Simulation summary

RuRh₃Al₄ in Im3̄m, cubic | PET-MAD-S 1.6 (machine-learned potential) | ΔEf -1.09 eV per atom